First-principles data

Ag2CdSiTeSe3 (Cm) | r²SCANh | total magnetic moment per atom: 0.00 μ_B/atom
tetragonal Ba6In2O8(O2) (I4/m) | r²SCAN | total magnetic moment per atom: 0.00 μ_B/atom
tetragonal CoIr2Te3I3 (P4_2/mmc) | r²SCAN | total magnetic moment per atom: 0.00 μ_B/atom
tetragonal Y3C4 (P4/mnc) | r²SCAN | total magnetic moment per atom: 0.00 μ_B/atom
orthorhombic Y6CoV5O24 (F222) | r²SCAN+U | total magnetic moment per atom: 0.11 μ_B/atom
monoclinic La2Bi4O9 (C2) | r²SCAN+rVV10 | total magnetic moment per atom: 0.00 μ_B/atom
beta-Ag2MoO4 | r²SCAN | total magnetic moment per atom: 0.00 μ_B/atom
Sn(PO4)(OH)·H2O (P-1) | r²SCAN | total magnetic moment per atom: 0.00 μ_B/atom